Simulation summary

## cubic Ta (Im-3m), interstitial ruthenium diffusion
r2SCAN results
Bader charge of Ru in the lowest-energy configuration: -1.63 e
local magnetic moment on Ru in the most stable configuration: 0.0 μB
relaxation volume Ω_rel of the lowest-energy state: 22.3 Å^3
shortest Ru-Ta distance in the lowest-energy state: 2.32 angstrom

## hexagonal Ti2AlC (P63/mmc), vacancy-mediated ruthenium diffusion, substituting for Al, as a complex with a vacant Al site
r2SCAN results
Bader charge of Ru in the lowest-energy configuration: -2.51 e
local magnetic moment on Ru in the most stable configuration: 0.0 μB
relaxation volume Ω_rel of the lowest-energy state: -4.6 Å^3
shortest Ru-Al distance in the lowest-energy state: 2.57 angstrom
shortest Ru-Ti distance in the lowest-energy state: 2.70 angstrom

## (2×2)-O/Ru(0001) (0.25 ML, hcp hollow), surface Ru atom (bonded to 9 Ru, and to N of the adsorbate; 1.1 Å below the adsorbate-free surface's top heavy atom; one of 2 alike) beside intact adsorbed Zr(NMe2)4, surface concentration Γ = 0.99 nm⁻²
r2SCAN on r2SCAN+rVV10 geometries results
Bader effective charge of ruthenium in the ground state: 0.17 e
Bader charge of Ru with the core hole (hole charge included): -0.14 e

## clean RuAl(110), surface Ru atom (bonded to H, 6 Al and 4 Ru, and to Si of the adsorbate; 0.1 Å above the adsorbate-free surface's top heavy atom; one of 2 alike) beside reacted SiH3 (split into SiH (on Ru) and 2 × H (on Ru)), surface concentration Γ = 1.00 nm⁻²
r2SCAN on r2SCAN+rVV10 geometries results
remark: other products may be lower
Bader effective charge of ruthenium in the ground state: -1.85 e
Bader charge of Ru with the core hole (hole charge included): -1.70 e